Calculated properties

crystal & space group & system & method & remark & result & observed \\
\hline
AgCd2AlS4 & I-42m & Si on Al's site & r²SCAN with HSE06 band edges & - & transition level above valence band (+1/0) 2.43 eV; transition level below conduction band (+1/0) 0.04 eV & - \\
CaFe2O4-type SrY₂O₄ & - & (100) surface, top layer a half-occupied layer of Sr, then O, from the bulk band edges & r2SCAN & - & ionization energy 3.84 eV & - \\
orthorhombic BeSiN₂ & - & substitutional phosphorus impurity at the silicon site (P_Si), in the growth that favours it most & r²SCAN with HSE06 band edges & further charges may be stable & formation energy with Fermi level at valence band top (charge +1) -2.91 eV; formation energy with Fermi level at valence band top (charge -1) 7.96 eV; formation energy with Fermi level at valence band top (charge -2) 14.39 eV; formation energy with Fermi level at valence band top (charge -3) 20.45 eV & - \\
CuMg₂AlSe₄ & I-42m, tetragonal & copper-site vacancy (V_Cu), in the growth that favours it most & r²SCAN with HSE06 band edges & further charges may be stable & formation energy with Fermi level at valence band top (charge 0) 0.83 eV; formation energy with Fermi level at valence band top (charge -1) 1.32 eV & - \\
SrLaMgTaO₆ & Pc, monoclinic & lanthanum-site vacancy (V_La), in the growth that favours it most & r²SCAN with HSE06 band edges & - & formation energy with Fermi level in mid gap 0.18 eV & - \\
MgNi₄O₅(O₂)₂ & P2/c, monoclinic & (010) surface, top layer 2 O, then 2 O and Mg, from the bulk band edges & r2SCAN & - & ionization energy 5.80 eV & - \\
K2TiO3 & Cmcm & Ga on Ti's site & r²SCAN with HSE06 band edges & - & zero phonon line (electron capture at charge 0) 3.21 eV; relaxation energy (electron capture at charge 0) 1.03 eV; mean phonon energy (electron capture at charge 0) 49 meV; lower bound on the Huang Rhys factor (electron capture at charge 0) 21.0; classical barrier to nonradiative capture (electron capture at charge 0) 1.15 eV; emission peak if radiative (electron capture at charge 0) 2.18 eV & - \\
Cd₃SiO₅ & P4/nmm, tetragonal & silicon-site vacancy (V_Si) & r²SCAN with HSE06 band edges & further charges may be stable & unpaired electrons (charge +4) 4; unpaired electrons (charge +3) 3; unpaired electrons (charge +2) 2; unpaired electrons (charge +1) 1; unpaired electrons (charge 0) 0.00; unpaired electrons (charge -2) 0.00 & - \\
Cu₂HgSiTeS₃ & Cm, monoclinic & substitutional chromium impurity at the copper site (Cr_Cu), in the growth that favours it most & r²SCAN with HSE06 band edges & - & formation energy with Fermi level in mid gap 0.98 eV & - \\
CuAu-ordered Ga₀.₅Al₀.₅N & - & nitrogen-on-gallium antisite (N_Ga) & DD-RSH-CAM & - & transition level above valence band (-1/-2) 4.44 eV; transition level below conduction band (-1/-2) 0.35 eV & - \\
Ga₂S₃ & Imm2, orthorhombic & substitutional tin impurity at the gallium site (Sn_Ga) & HSE06 & further charges may be stable & transition level above valence band (+1/-1) 1.52 eV; transition level below conduction band (+1/-1) 1.07 eV & - \\
1:2 ordered perovskite Ba₃MgTa₂O₉ & - & (10-10) surface, top layer a half-occupied layer of BaMgO, then 2 O, from the bulk band edges & HSE06 & - & electron affinity 0.77 eV & - \\
Ba₃Sb₂O₆ & P-1, triclinic & (011) surface, top layer Sb, then Ba & r2SCAN & - & calculated gap at face 2.90 eV & - \\
Sr3SiO5 & P4/ncc & (100) surface, ending in Sr over O, from the bulk band edges & r2SCAN & - & ionization energy 3.72 eV & - \\
zinc-blende GaP & - & substitutional oxygen impurity at the phosphorus site (O_P) & r²SCAN with HSE06 band edges & - & transition level above valence band (+1/0) 1.20 eV; transition level below conduction band (+1/0) 1.06 eV; transition level above valence band (0/-1) 1.63 eV; transition level below conduction band (0/-1) 0.64 eV & GaP (F-43m): defect level above the valence band 1.4515 eV (for O, donor level, counted from valence band top, photoneutralization threshold); GaP (zincblende, F-43m): defect level below the conduction band 0.896 eV (for O, donor, P site) \\
Ba₂BiSbO₆ & R-3, rhombohedral & antimony-on-bismuth antisite (Sb_Bi), in the growth that favours it most & r²SCAN with HSE06 band edges & - & formation energy with Fermi level at valence band top (charge +2) -2.46 eV; formation energy with Fermi level at valence band top (charge +1) -0.54 eV; formation energy with Fermi level at valence band top (charge 0) 0.67 eV; formation energy with Fermi level at valence band top (charge -1) 3.75 eV; formation energy with Fermi level at valence band top (charge -2) 6.08 eV & - \\